First-principles data

formula & symmetry & theory & remark & result \\
\hline
Sc4TiTaC5 & Cm & r²SCAN & the magnetic order is undecided & largest atomic moment 0.06 μB; magnetisation 0.08 T; size of the spin polarisation at Fermi level 40 % \\
Co3IrPd4 & R-3m & r²SCAN & the magnetic order is undecided & largest atomic moment 2.19 μB; magnetisation 0.92 T; size of the spin polarisation at Fermi level 62 %; lead of parallel spins over the best other order 3 meV per magnetic atom \\
Ba16GdO40Sc15 & Pm & r²SCAN & the magnetic order is undecided & largest atomic moment 6.77 μB; magnetisation 0.07 T; lead of parallel spins over the best other order 0.0 meV per magnetic atom \\
Ge3RhRu2 & P212121 & r²SCAN & - & largest atomic moment 0.36 μB; magnetisation 0.13 T; size of the spin polarisation at Fermi level 82 %; lead of parallel spins over the best other order 6 meV per magnetic atom \\
Mn3Mo2N6Ni & P-3m1 & r²SCAN & - & largest atomic moment 3.28 μB; magnetisation 0.00 T; size of the spin polarisation at Fermi level 0.00 %; lead of parallel spins over the best other order -130 meV per magnetic atom \\
PdTi6Zn & P4mm & r²SCAN+rVV10 & - & largest atomic moment 0.66 μB; magnetisation 0.00 T; size of the spin polarisation at Fermi level 0.00 %; lead of parallel spins over the best other order -7 meV per magnetic atom \\
Ba3O14 & C2/m & r²SCAN+rVV10 & - & largest atomic moment 0.51 μB; magnetisation 0.37 T; size of the spin polarisation at Fermi level 100 %; lead of parallel spins over the best other order 6 meV per magnetic atom \\
nickel aluminate (NiAl2O4) & Pnma & r²SCAN+U & - & largest atomic moment 1.70 μB; magnetisation 0.00 T; lead of parallel spins over the best other order -10 meV per magnetic atom \\
Al2Ni7O10 & P-1 & r²SCAN+U & - & largest atomic moment 1.67 μB; magnetisation 0.00 T; lead of parallel spins over the best other order -75 meV per magnetic atom \\
CaCo3O6 & Cmcm & r²SCAN & the magnetic order is undecided & largest atomic moment 0.25 μB; magnetisation 0.00 T; size of the spin polarisation at Fermi level 0.00 %; lead of parallel spins over the best other order -1 meV per magnetic atom \\
Mn2Ni2Sn3 & Pnma & r²SCAN & - & largest atomic moment 3.54 μB; magnetisation 0.00 T; size of the spin polarisation at Fermi level 0.00 %; lead of parallel spins over the best other order -25 meV per magnetic atom \\
KMoO3 & Pm-3m & r²SCAN & the magnetic order is undecided & largest atomic moment 0.08 μB; magnetisation 0.03 T; size of the spin polarisation at Fermi level 4 %; lead of parallel spins over the best other order 0.4 meV per magnetic atom \\
GdAg7GaV7F48 & Cm & r²SCAN & the magnetic order is undecided & largest atomic moment 6.87 μB; magnetisation 0.09 T; lead of parallel spins over the best other order 0.0 meV per magnetic atom \\
SiTiZr & P4/nmm & r²SCAN & the magnetic order is undecided & largest atomic moment 0.65 μB; magnetisation 0.00 T; size of the spin polarisation at Fermi level 0.00 %; lead of parallel spins over the best other order -2 meV per magnetic atom \\
Y4Ag3F18 & I-43m & r²SCAN & the magnetic order is undecided & largest atomic moment 0.58 μB; magnetisation 0.04 T; lead of parallel spins over the best other order -2 meV per magnetic atom \\
Ba4FeMo3O16 & P-4 & r²SCAN+U & - & largest atomic moment 1.45 μB; magnetisation 0.00 T; lead of parallel spins over the best other order -1 meV per magnetic atom \\
Bi7La8Ru2 & R-3m & r²SCAN & - & largest atomic moment 0.63 μB; magnetisation 0.00 T; size of the spin polarisation at Fermi level 0.00 %; lead of parallel spins over the best other order -5 meV per magnetic atom \\
Co4NiPt & C2 & r²SCAN & - & largest atomic moment 2.01 μB; magnetisation 1.41 T; size of the spin polarisation at Fermi level 63 %; lead of parallel spins over the best other order 34 meV per magnetic atom \\
TaNbS4 & P-6m2 & r²SCAN+rVV10 & the magnetic order is undecided & largest atomic moment 0.44 μB; magnetisation 0.15 T; size of the spin polarisation at Fermi level 58 %; lead of parallel spins over the best other order 2 meV per magnetic atom \\
Co11Ga & P4/mmm & r²SCAN & - & largest atomic moment 1.97 μB; magnetisation 1.71 T; size of the spin polarisation at Fermi level 60 %; lead of parallel spins over the best other order 26 meV per magnetic atom \\
TiNbO4 & P21/c & r²SCAN & - & largest atomic moment 0.36 μB; magnetisation 0.17 T; size of the spin polarisation at Fermi level 95 %; lead of parallel spins over the best other order 13 meV per magnetic atom \\
C7Nb2Sc6 & Fm-3m & r²SCANh & the magnetic order is undecided & largest atomic moment 0.03 μB; magnetisation 0.05 T \\
Fe2Ga5NbNi8 & P4/mmm & r²SCAN & - & largest atomic moment 3.12 μB; magnetisation 0.00 T; size of the spin polarisation at Fermi level 0.00 %; lead of parallel spins over the best other order -37 meV per magnetic atom \\
AlCo2Ge & Fm-3m & r²SCAN & - & largest atomic moment 0.80 μB; magnetisation 0.34 T; size of the spin polarisation at Fermi level 43 %; lead of parallel spins over the best other order 54 meV per magnetic atom \\